Simulation summary

Within DFT (r2SCAN), VW5Mo6 (space group Immm) is found to have a bulk modulus of 287 GPa. Within DFT (r2SCAN), tetragonal TaNbCrRu intermetallic (space group P4mm, tetragonal) is found to have a bulk modulus of 247 GPa. Within DFT (r2SCAN), orthorhombic Ba7Ge6 (barium germanide) (space group Pnma, orthorhombic) is found to have a bulk modulus of 28 GPa. Within DFT (r2SCAN), cubic ZrAgZn2 intermetallic (space group Fm-3m, cubic) is found to have a bulk modulus of 115 GPa. Within r2SCAN+rVV10, triclinic C14H11ClN2O (space group P-1, triclinic) is found to have a bulk modulus of 14 GPa. orthorhombic Ta6CrMn5 intermetallic (space group Cmmm, orthorhombic) was studied in DFT (r2SCAN), where its bulk modulus equals 247 GPa. Within DFT (r2SCAN), PdF2 (space group Pa-3) is found to have a bulk modulus of 117 GPa. tetragonal Y3Ga2 intermetallic (space group I4/mcm, tetragonal) was studied in DFT (r2SCAN), where its bulk modulus equals 64 GPa. Within DFT (r2SCAN), Er3GaS6 (space group Cmc21) is found to have a bulk modulus of 73 GPa. Within DFT (r2SCAN), Sr5AgGa2 (space group I4/mcm) is found to have a bulk modulus of 24 GPa. Within DFT (r2SCAN), monoclinic RuS3O9 (space group Cc, monoclinic) is found to have a bulk modulus of 30 GPa. ZnFeGaO4 (space group Imma) was studied in r2SCAN+U, where its bulk modulus equals 190 GPa. Within DFT (r2SCAN), orthorhombic SrAgIn2 intermetallic (space group Cmcm, orthorhombic) is found to have a bulk modulus of 48 GPa. tetragonal La3NiIn11 intermetallic (space group P4/mmm, tetragonal) was studied in DFT (r2SCAN), where its bulk modulus equals 60 GPa. Ba4SrMn2O9 (space group P321) was studied in r2SCAN+U, where its bulk modulus equals 94 GPa. tetragonal YIn2 intermetallic (space group I41/amd, tetragonal) was studied in DFT (r2SCAN), where its bulk modulus equals 60 GPa. tetragonal YCu2Zn2 intermetallic (space group I4/mmm, tetragonal) was studied in DFT (r2SCAN), where its bulk modulus equals 97 GPa. Within DFT (r2SCAN), trigonal Co2Al2Ge (cobalt aluminum germanide) (space group P-3m1, trigonal) is found to have a bulk modulus of 165 GPa. cubic MnCoPtAl intermetallic (space group F-43m, cubic) was studied in DFT (r2SCAN), where its bulk modulus equals 186 GPa. Within DFT (r2SCAN), Sr6Ga2N (space group P21/c) is found to have a bulk modulus of 21 GPa. Within DFT (r2SCAN), delafossite YbAgO2 is found to have a bulk modulus of 119 GPa. rhombohedral Ba8Au3 intermetallic (space group R-3, rhombohedral) was studied in DFT (r2SCAN), where its bulk modulus equals 13 GPa. Within r2SCAN+U, KMg4Mn6O15 (space group Im-3m) is found to have a bulk modulus of 126 GPa. Within DFT (r2SCAN), rhombohedral Zr2AgAl3 intermetallic (space group R-3m, rhombohedral) is found to have a bulk modulus of 121 GPa. LiNiH3 (space group Pm-3m) was studied in DFT (r2SCAN), where its bulk modulus equals 98 GPa. Within r2SCAN+rVV10, trigonal ordered Cd0.5Zn0.5Te0.5Se0.5 (space group P3m1, trigonal) is found to have a bulk modulus of 50 GPa. tetragonal V4MnRu intermetallic (space group P4/mmm, tetragonal) was studied in DFT (r2SCAN), where its bulk modulus equals 150 GPa. monoclinic CsVF4 (cesium vanadium fluoride) (space group P2/c, monoclinic) was studied in r2SCAN+U, where its bulk modulus equals 40 GPa. Within DFT (r2SCAN), cubic Mg2Hg2OF6 (space group Fd-3m, cubic) is found to have a bulk modulus of 110 GPa. monoclinic Ba6AgN2 (barium silver nitride) (space group C2/m, monoclinic) was studied in r2SCAN+rVV10, where its bulk modulus equals 12 GPa. Ba2Pd7Al12 (space group P-6) was studied in DFT (r2SCAN), where its bulk modulus equals 99 GPa. Within DFT (r2SCAN), orthorhombic ordered NbW1.5Mo1.5 (space group Immm, orthorhombic) is found to have a bulk modulus of 263 GPa.